NbSi4C5 [R3m]; PBEsol; energy of formation: -0.1 eV per atom
Sc4SeS3 [Cmmm]; PET-OMAD-S (machine-learned potential); energy of formation: -1.9 eV per atom
TiPSe [Immm]; r2SCAN (remark: doubtful: it includes the strain energy of another functional's geometry); energy of formation: -1.0 eV per atom
C14H4Te12 [P-1]; r²SCAN+D3(BJ); energy of formation: 0.6 eV per atom
LaClAt2 [R3m]; rev-vdW-DF2; energy of formation: -1.8 eV per atom
NbPbBaNaO6 [F-43m]; TPSS; energy of formation: -2.1 eV per atom
AlNiTi6 [Pm-3]; r²SCAN+rVV10; energy of formation: -0.2 eV per atom
LiRb2I3Br6 [C2/m]; r2SCAN; energy of formation: -1.1 eV per atom
FeCs2F6 [P-3m1], FM; LDA (remark: doubtful: it includes the strain energy of another functional's geometry); energy of formation: -2.8 eV per atom
CoLa2N3 [Immm]; HSE06; energy of formation: -0.9 eV per atom
PdCo2Fe5 [I-4m2]; PBEsol (remark: doubtful: the cells may differ in a second way, such as a distortion that only some of them made, so their differences needn't come from the stated change); energy of formation: 0.1 eV per atom
La5Si2O12 [C2/m]; BLYP (remark: doubtful: it includes the strain energy of another functional's geometry); energy of formation: -3.3 eV per atom
CrCu2Cl6 [R3]; r²SCAN+D3(BJ); energy of formation: -1.0 eV per atom
LaYTa2O8 [P2]; PBEsol; energy of formation: -3.3 eV per atom
C6H18Si2Te [C2/c]; r²SCAN+D3(BJ); energy of formation: -0.3 eV per atom
C6H9N3Se2 [P2_1]; optB88-vdW (remark: doubtful: it includes the strain energy of another functional's geometry); energy of formation: 0.0 eV per atom